Computed values

YScInN3 in P3m1 ((10-10) biaxial strain, ε_∥ = -2.25%, ε_⊥ = 0) was studied in PBEsol, where its energy relative to the unstrained structure equals 19.40 meV/atom and its half-trace of the in-plane stress tensor (compression negative) equals -11.26 GPa. Within GFN1-xTB (tight binding), wurtzite InN in P63mc (+4.5% shear strain between [1-100] and [0001]) is found to have an energy relative to the unstrained structure of 2.530 meV/atom and a shear stress of 1.033 GPa. Within PET-OMat-S (machine-learned potential), ScInAlN3 in P3m1 (+2% biaxial strain in the (0001) plane) is found to have an energy relative to the unstrained structure of 12.12 meV/atom and a half-trace of the in-plane stress tensor (compression negative) of 8.538 GPa. SrPb5Te6 in C2/m (+4.5% equibiaxial strain in (010)) was studied in r2SCAN, where its energy relative to the unstrained structure equals 31.29 meV/atom and its half-trace of the in-plane stress tensor (compression negative) equals 2.931 GPa. CsRbV2N4 in F-43m (+2% uniaxial strain parallel to [110]) was studied in LDA, where its energy relative to the unstrained structure equals 2.483 meV/atom and its uniaxial stress (tension positive) equals 2.309 GPa. Al4P2AsSb in Amm2 (-1.5% equibiaxial strain in (001)) was studied in r2SCAN, where its energy relative to the unstrained structure equals 4.033 meV/atom and its half-trace of the in-plane stress tensor (compression negative) equals -1.891 GPa. α-sodium cobalt oxide (+1% equibiaxial strain in (0001)) was studied in AM05+U, where its energy relative to the unstrained structure equals 1.967 meV/atom and its half-trace of the in-plane stress tensor (compression negative) equals 3.642 GPa. Within MACE-MPA-0 (machine-learned potential), CdZn3Se3Te in Cm (uniaxial ε_[001] = +3%, ε_⊥ = 0) is found to have an energy relative to the unstrained structure of 5.267 meV/atom and a uniaxial stress (tension positive) of 2.082 GPa. wolframite-type scandium tantalate in P2/c (-1% uniaxial strain parallel to [010]) was studied in r2SCAN, where its energy relative to the unstrained structure equals 0.644 meV/atom and its uniaxial stress (tension positive) equals -1.769 GPa. TaTe4 (tantalum tetratelluride) in P4/mcc (shear strain of +3.38% between the [110] and [001] directions) was studied in PBEsol, where its energy relative to the unstrained structure equals 1.005 meV/atom and its shear stress equals 0.364 GPa. MgZn2O3 in P3m1 (+4.5% biaxial strain in the (0001) plane, other dimensions held) was studied in PET-OMat-S+D3(BJ) (machine-learned potential), where its energy relative to the unstrained structure equals 42.87 meV/atom and its half-trace of the in-plane stress tensor (compression negative) equals 11.55 GPa. Within optB86b-vdW, Ga2Al2As3Sb in C2 (-2% equibiaxial strain in (001)) is found to have an energy relative to the unstrained structure of 7.501 meV/atom and a half-trace of the in-plane stress tensor (compression negative) of -2.450 GPa. Within PET-OMat-S (machine-learned potential), ZrPtGe in F-43m (-4.5% equibiaxial strain in (001)) is found to have an energy relative to the unstrained structure of 50.95 meV/atom and a half-trace of the in-plane stress tensor (compression negative) of -9.306 GPa. antifluorite magnesium silicide (-1% equibiaxial strain in (111)) was studied in TM, where its energy relative to the unstrained structure equals 1.905 meV/atom and its half-trace of the in-plane stress tensor (compression negative) equals -1.482 GPa. GaAlAsSb in Pmm2 (-2.4% biaxial strain in the (001) plane, other dimensions held) was studied in MACE-MPA-0 (machine-learned potential), where its energy relative to the unstrained structure equals 12.25 meV/atom and its half-trace of the in-plane stress tensor (compression negative) equals -3.268 GPa. ZrS3 in P21/m (+2% uniaxial strain along [100]) was studied in GFN1-xTB (tight binding) (remark: doubtful: it relaxed to a cell whose proportions differ from the given one's by over 8%), where its energy relative to the unstrained structure equals 2.071 meV/atom and its uniaxial stress (tension positive) equals 1.651 GPa. Within MACE-MPA-0 (machine-learned potential), In5P4Sb in Imm2 (-2.4% biaxial strain in the (100) plane) is found to have an energy relative to the unstrained structure of 10.75 meV/atom and a half-trace of the in-plane stress tensor (compression negative) of -2.570 GPa. Within PBEsol, Zn2PN3 in Cmc21 (-2% biaxial strain in the (010) plane) is found to have an energy relative to the unstrained structure of 9.514 meV/atom and a half-trace of the in-plane stress tensor (compression negative) of -7.414 GPa. CaSn2S3 in I4/mmm (uniaxial ε_[100] = +1.5%, ε_⊥ = 0) was studied in PET-OMAD-S (machine-learned potential), where its energy relative to the unstrained structure equals 1.606 meV/atom and its uniaxial stress (tension positive) equals 1.431 GPa. Ag2AlBS4 in I-4 (-0.75% equibiaxial strain in (001)) was studied in PBEsol, where its energy relative to the unstrained structure equals 0.558 meV/atom and its half-trace of the in-plane stress tensor (compression negative) equals -0.663 GPa. Within MACE-MPA-0 (machine-learned potential), zinc-blende GaSb in F-43m (+4.5% shear strain between [110] and [001]) is found to have an energy relative to the unstrained structure of 6.755 meV/atom and a shear stress of 1.607 GPa. InAl6N7 in R3m (uniaxial ε_[0001] = +1%, ε_⊥ = 0) was studied in SevenNet-0+D3(BJ) (machine-learned potential), where its energy relative to the unstrained structure equals 1.410 meV/atom and its uniaxial stress (tension positive) equals 4.017 GPa. Within PBEsol, ScGaAl2N4 in Pmm2 (-1% equibiaxial strain in (001)) is found to have an energy relative to the unstrained structure of 1.504 meV/atom and a half-trace of the in-plane stress tensor (compression negative) of -2.115 GPa. SnTe (tin telluride) in R-3m (-0.75% equibiaxial strain in (0001)) was studied in rVV10, where its energy relative to the unstrained structure equals 0.768 meV/atom and its half-trace of the in-plane stress tensor (compression negative) equals -0.475 GPa. ordered Ge0.375Si0.625 in R3m (+0.8% uniaxial strain parallel to [0001]) was studied in PBEsol, where its energy relative to the unstrained structure equals 0.685 meV/atom and its uniaxial stress (tension positive) equals 1.306 GPa. Rh2PtCu3 in Amm2 (shear strain of +2.25% between the [100] and [010] directions) was studied in PET-MAD-S 1.6 (machine-learned potential), where its energy relative to the unstrained structure equals 2.209 meV/atom and its shear stress equals 2.434 GPa. Within r2SCAN, B2NP in Pmn21 (-2.25% uniaxial strain parallel to [010]) is found to have an energy relative to the unstrained structure of 8.497 meV/atom and a uniaxial stress (tension positive) of -13.84 GPa. Within PBEsol, KLaTi2O6 in C2/m (-2% uniaxial strain parallel to [010]) is found to have an energy relative to the unstrained structure of 3.190 meV/atom and a uniaxial stress (tension positive) of -3.079 GPa. chalcopyrite ZnGeP2 in I-42d (+1% biaxial strain in the (110) plane, other dimensions held) was studied in LDA, where its energy relative to the unstrained structure equals 2.585 meV/atom and its half-trace of the in-plane stress tensor (compression negative) equals 2.102 GPa. Within r2SCAN+D3(BJ), Hf2SnS2Se4 in P3m1 (+2% uniaxial strain parallel to [11-20]) is found to have an energy relative to the unstrained structure of 3.555 meV/atom and a uniaxial stress (tension positive) of 2.283 GPa. CaS in P63/mmc (+1% uniaxial strain along [11-20], other dimensions held) was studied in BEEF-vdW, where its energy relative to the unstrained structure equals 0.636 meV/atom and its uniaxial stress (tension positive) equals 0.972 GPa. Within r2SCAN, YSc2InN4 in P4/mmm (+1% equibiaxial strain in (001)) is found to have an energy relative to the unstrained structure of 2.733 meV/atom and a half-trace of the in-plane stress tensor (compression negative) of 3.627 GPa.